Calculated properties

- bare (110) face of RuAl, surface Ru atom (bonded to 6 Al and 4 Ru, and to N of the adsorbate; 0.1 Å above the adsorbate-free surface's top heavy atom) beside intact adsorbed pyridine, coverage 1.00 per nm²: r2SCAN ΔSCF on r2SCAN+rVV10 geometries (remark: its lab check passed, but had no case like this) core-level Ru 3d5/2 binding-energy shift (relative to the substrate's own line) 0.22 eV, initial-state part of the Ru 3d5/2 shift (relative to the substrate's own line) 0.33 eV, final-state (screening) part of the Ru 3d5/2 shift (relative to the substrate's own line) -0.11 eV